Computed values

Compound  Theory  Remark  Δ_rE for separately adsorbed species [eV]
dissociation step *SiCl(CH3)2 → *SiClCH3 + *CH3 on the (0001) facet of Ru  rev-vdW-DF2  not checked against measurements  -0.49